[r2SCAN] diamond cubic Si in Fd-3m, Beᵢ, total spin moment of 1 μB in the +1 charge state and 0 μB in the 0 charge state, with a metastable structure in the 0 charge state (remark: such values missed their lab check): emission FWHM at 0 K for electron capture in charge state +1 = 0.06 eV, photoluminescence linewidth at 0 K for recombination of a valence-band hole with the defect in charge state 0 = 0.08 eV
[HSE06-D3//r²SCAN+rVV10] NH on (2×1) Si₀.₅Ge₀.₅(100) with the dimer dangling bonds saturated by hydrogen, one H per dimer atom, coverage 0.82 per nm², reacted: NH2 (with H from the surface, on Si) (remark: not checked against measurements; one random arrangement of the alloy; other products may be lower): reactive adsorption energy relative to the gas-phase molecule (negative = exothermic) = -4.77 eV
[RPBE] Σ79 (10 7 3)[-111] symmetric tilt grain boundary in fcc Cu (remark: the same calculation in r2SCAN missed its lab check): grain boundary energy = 0.793 J/m^2
[PBE0-D3(BJ) on r²SCAN+rVV10 geometries] amorphous SiBCN with 8% H (modelled as Si28B24N54C8H10), reaction B-N + NH3 → B-NH2 + H-N of one molecule with one B-N bond, at one 1.46 Å bond picked for a low transition state, with the attacked B bonded to 1 N and 2 C, and the leaving N to 1 B and 2 Si at angles of 98° and 130° to the bond (remark: not checked against measurements; the glass is a bond-switching model; this glass's gap and easiest reactions may be those of defects): energy of the unreacted molecule adjacent to the bond vs. the isolated molecule and guest-free glass = -1.49 eV
[HSE06] monoclinic HfO₂ in P2₁/c, Taᵢ, total spin moment of 0 μB in the +5 charge state and 1 μB in the +4 charge state (remark: the same atoms are lower as another defect; an unsure charge correction; from an extrapolated curve; such barriers missed their lab check, and real ones can be far lower): electron capture barrier Eb (classical, CCD, initial charge state q = +5) = 1.84 eV
[scalar-relativistic r²SCAN] F + Co system (two neutral atoms in free space), most stable electronic state found: splitting between the two lowest-energy electron configurations found (R = 0.8 Å) = 0.25 eV, splitting between the two lowest-energy electron configurations found (R = 0.9 Å) = 0.71 eV, splitting between the two lowest-energy electron configurations found (R = 1 Å) = 0.99 eV, splitting between the two lowest-energy electron configurations found (R = 1.1 Å) = 0.94 eV, splitting between the two lowest-energy electron configurations found (R = 1.2 Å) = 0.57 eV, splitting between the two lowest-energy electron configurations found (R = 1.3 Å) = 0.22 eV
[B2GP-PLYP-D3(BJ)//ωB97X-D3(BJ)] gaseous VO(NH2), name: amidooxovanadium (remark: not checked against measurements; spin-contaminated): AIE = 7.24 eV
[one-shot HSE06 on r²SCAN+rVV10 orbitals and geometries] substrate-free Hf₀.₅Zr₀.₅O₂ film with a thickness of 8 cation layers, cut parallel to the (110) plane of the polar Pca21 crystal, polar axis: c, ordering: alternate Hf and Zr planes, adsorbate loading per face: 5 H₂O per 37 Å² (remark: not checked against measurements; some molecules are loosely bound and turn easily; sensitive to the arrangement of H; the k-mesh can miss a band edge): depth of the bulk conduction band minimum below the mean vacuum level of the two faces = 0.67 eV
[r2SCAN] non-crystalline InGaZnO₄, Zn atom (bonded to 4 O; 2.36 Å from the defect) at interstitial H (charge -1; as a hydroxyl; nearest metals Zn at 2.4 Å, Zn at 2.4 Å, Zn at 2.4 Å, Zn at 2.9 Å and Zn at 3.0 Å) (remark: not checked against measurements; a learned potential made the glass; metals trap two of the electrons, and in HSE06 such forms are almost never as stable as charge +1; includes a lasting rearrangement of the glass; without the cell's charged background, about 0.2 eV higher per unit of positive charge; with the core hole its sign may differ): ΔEB(Zn 1s, initial state) with respect to the pristine-film Zn average = -0.31 eV, initial-state chemical shift of the Zn 1s XPS binding energy from the same atom's defect-free value = -0.24 eV
[LAK on r²SCAN geometries] gallium zinc oxide (amorphous, 1 Ga per 5 Zn), H on metal at an O vacancy holding one H (charge +1) (remark: such values missed their lab check, which had only other elements; a learned potential made the glass; some sites include a lasting rearrangement of the glass): ²H nuclear quadrupole coupling constant C_Q (mean absolute value, 6 sites) = 0.062 MHz, min. absolute ²H QCC (C_Q, 6 sites) = 0.037 MHz, largest absolute ²H quadrupole coupling constant C_Q among 6 sites = 0.096 MHz, 1σ width of the distribution of ²H quadrupolar coupling (C_Q) magnitudes over 6 sites = 0.022 MHz
[r²SCAN+rVV10] a 4-atom Pt cluster on monolayer h-BN, lowest form found, unreacted with the surface (remark: this method missed its lab check; a much lower form may have been missed): energy released per atom when isolated adatoms aggregate into the cluster (positive if exothermic) = 1.73 eV, energy cost of splitting off one atom as an isolated adatom = 2.63 eV, energy per atom relative to the bulk metal = 2.67 eV, Eb/n relative to isolated gas-phase atoms (positive = bound) = 3.44 eV, energy cost of dividing into two surface-bound clusters with 2 and 2 atoms = 3.71 eV
[optB88-vdW//rev-vdW-DF2] CH₃C(C)CH₃_ads on molybdenum (110) (remark: the same calculation in rev-vdW-DF2 missed its lab check): formation energy ΔEf with respect to gaseous CH₄ and H₂ = 2.27 eV
[r²SCAN+rVV10] O₂ on the bare (001) surface of TiSi₂ in the C54 structure, molecularly adsorbed at 0.64 per nm² (remark: the thin slab distorts; the surface is metastable, as it has a lower form; at best metastable, as a reacted form is lower in r2SCAN+rVV10): minimum O-Ti distance between adsorbate O and surface Ti = 1.89 Å, minimum O-Si distance between adsorbate O and surface Si = 1.73 Å, largest O-O bond length change, adsorbed minus free molecule = 0.241 Å
[PBEsol] Ru(0001) with Ge in a quarter of its top layer (remark: the added element's arrangement is assumed): workfunction = 4.81 eV
[RPBE] W(110)/Ta₂N/W(110) heterostructure with bcc W and a melt-and-quench Ta₂N layer of about 10 Å, small samples, N = 3, lowest-energy one taken, film stack named from the bottom layer upward, close-packed directions parallel (remark: the same calculation in r2SCAN missed its lab check; a learned potential made the glass; the film is partly ordered): unrelaxed work of separation at the weakest rigid cut = 4.48 J/m^2, relaxed work of separation at the weakest rigid cut = 3.30 J/m^2, rigid-cut work of separation, lower W/Ta₂N = 5.31 J/m^2, rigid work of adhesion of the Ta₂N/top W interface = 5.05 J/m^2
[RPBE ΔSCF on r²SCAN+rVV10 geometries] adsorbate-free Rh(111), O atom (bonded to H and C) of intact adsorbed acetic acid, surface coverage 1.01 nm⁻² (remark: not checked against measurements): O 1s CLS with the bare substrate's work function added, vs. gaseous AcOH (O site bonded to H and C) = -2.01 eV
[rev-vdW-DF2 on r²SCAN+rVV10 geometries] amorphous SiO₂ network averaging 1/6 OH group per Si atom (model stoichiometry Si₃₆O₇₅H₆), one Ar atom, most favorable site in one cell, center to nearest glass atom 3.29 Å before insertion, shortest contact after insertion 3.30 Å for Ar–O (remark: not checked against measurements; the glass is a bond-switching model): ΔE_sol (free gas → dissolved state, negative if exothermic) = -0.24 eV
[scalar-relativistic PBE0] Zn + Ir system (two neutral atoms in free space), lowest-lying state found, measured from the free-atom dissociation limit (remark: not checked against measurements; lacks spin-orbit coupling, which matters here): interatomic potential energy U(r) at r = 1.6 Å = 10.19 eV, interatomic potential energy U(r) at r = 1.8 Å = 2.946 eV, interatomic potential energy U(r) at r = 2 Å = 0.164 eV, interatomic potential energy U(r) at r = 2.2 Å = -0.843 eV
[PBEsol] cubic CoAl in Pm-3m, free-standing 1.2 nm thick (110) film, 6-atomic-layer slab, ordered F adsorption on the top side at 8.9 × 10¹⁴ atoms/cm², conduction along [001] at 300 K, site-projected within atomic spheres: ballistic conductance projected onto the F adsorbate, normalized to the total = 0.9 %, fraction of the ballistic conductance carried by layer 1 from the top (Al/Co) = 20.4 %, fraction of the ballistic conductance carried by layer 2 from the top (Al/Co) = 16.1 %, fraction of the ballistic conductance carried by layer 3 from the top (Al/Co) = 10.1 %, fraction of the ballistic conductance carried by layer 4 from the top (Al/Co) = 10.2 %, fraction of the ballistic conductance carried by layer 5 from the top (Al/Co) = 14.2 %
[PBEsol ΔSCF on r²SCAN geometries] 4H-SiC in P6₃mc, Al_Si, 4H polytype, charge -1, on the Si site with 4 C at 1.89 to 1.90 Å, atom: C with 3 Si at 1.85 Å and 1 Al at 1.97 Å, 2.0 Å from the defect (remark: such values missed their lab check): ΔEB(C 1s) relative to the same site in the perfect lattice = -1.02 eV, ΔEB(C 1s) relative to the perfect-crystal C site average = -0.99 eV
[PBEsol] titanium-doped ZrO₂ in the polar Pca2_1 phase, Ti on 6.25% of cation sites, relaxed lattice parameters and positions (zero stress), one Zr₃₀Ti₂O₆₄ SQS, no configurational averaging (remark: not checked against measurements): orientationally averaged ε∞ = 5.65
[rev-vdW-DF2] the reaction Ti(CH3CH(CH3)O)* → Ti(CH3C(CH3)O)* + H* on Al-terminated Al3Ti(110) (remark: this method puts whole depositions too far uphill): reaction energy E_rxn, non-interacting separate adsorbates = 0.52 eV
[TASK on r²SCAN+rVV10 geometries] shorted FeCAP made of (001)-oriented Pca21 Hf₀.₅Zr₀.₅O₂ and Mo(110) electrodes, 8 cation planes thick, ordered alloy, bcc Mo strained to fit the film, abrupt single-domain model, polarization counted from cubic fluorite, with Ta in place of all the outermost cations and 1/2 O added for each outermost cation at its top interface (remark: not checked against measurements): ferroelectric modulation of the two-interface mean electron barrier (P↑ minus P↓) = -0.33 eV
[rev-vdW-DF2//r²SCAN+rVV10] initially clean W(110) after adsorption of 1.2 H atoms per nm², removal of one surface atom as W(g), 0.85 nm^2 surface supercell (remark: not checked against measurements; an upper bound): energy cost of removal at the easiest site found, with any ligands abstracted from the surface = 10.39 eV
[LDA on PBEsol geometries] cubic NiAl in Pm-3m, randomly placed interstitial C atoms, defect-to-lattice-site ratio 2.8:100, initialized at the site selected by a machine-learned force field (remark: the interstitials may not be on their most stable site; many interstitials left their starting site): electronic density of states at the Fermi energy, N(EF) = 0.36 states/(eV atom)
[HSE06 (partly with r²SCAN force constants) + T-matrix and Boltzmann transport] β-Ga₂O₃ in C2/m, Se_O, 3-fold O site (2 Ga_oct neighbors), q = 0, n_def = 1e20 cm⁻³ (remark: the same calculation in r2SCAN missed its lab check; the longest shear waves are probably too slow): mean inverse phonon lifetime at 1 THz from defect-induced force-constant changes alone = 0.19 ns⁻¹
[HSE06] interstitial H in amorphous In-Ga-Zn oxide (In:Ga:Zn = 1:1:4), 156-atom sample no. 4, Fermi level at the conduction band minimum, against ½H2 (remark: a learned potential made the glass; the activation energy is too high, to judge by measurements): E_f + Em (lowest formation energy, long-range migration barrier), q = +1 = 0.31 eV
[r²SCAN+rVV10] Sn on Ga's site in free-standing monolayer GaS: ground-state charge for electron chemical potential at midgap = 1 e
[HSE06-D3//r²SCAN+rVV10] atomic Cl adsorbed on α-cristobalite SiO2(101) with 4.9 F per nm², coverage of 0.61 nm⁻² (remark: not checked against measurements): adsorption energy, negative when adsorption is favourable = -0.17 eV, energy of adsorption from half an isolated Cl₂ molecule = 1.15 eV
[r2SCAN] amorphous indium gallium zinc oxide with an atomic ratio of In:Ga:Zn = 3:1:1, O atom (bonded to 2 In and 1 Zn; 3.09 Å from the defect) at interstitial H (charge -1; as H on metal; nearest metals In at 1.9 Å, In at 1.9 Å, Ga at 2.7 Å, Zn at 3.0 Å and Zn at 3.0 Å) (remark: not checked against measurements; a learned potential made the glass; usually not the lowest form at this charge; includes a lasting rearrangement of the glass; without the cell's charged background, about 0.2 eV higher per unit of positive charge; with the core hole its sign may differ): ΔEB(O 1s, initial state) with respect to the pristine-film O average = -0.35 eV, initial-state chemical shift of the O 1s XPS binding energy from the same atom's defect-free value = -0.17 eV
[HSE06 on r²SCAN geometries] amorphous In-Ga oxide (In:Ga = 1:5), O atom (bonded to 3 Ga; 3.28 Å from the defect) at interstitial H (charge -1; as a hydroxyl; nearest metals Ga at 2.6 Å, Ga at 2.6 Å, Ga at 2.7 Å, Ga at 2.8 Å and Ga at 2.8 Å) (remark: such values missed their lab check; a learned potential made the glass; metals trap two of the electrons, and in HSE06 such forms are almost never as stable as charge +1; includes a lasting rearrangement of the glass): ¹⁷O C_Q = 4.48 MHz
[PBE0-D3(BJ)//ωB97X-D3(BJ)] splitting of a free SiFBrI molecule into neutral SiFBr and I fragments (remark: not checked against measurements): bond dissociation energy (BDE) at 0 K = 1.55 eV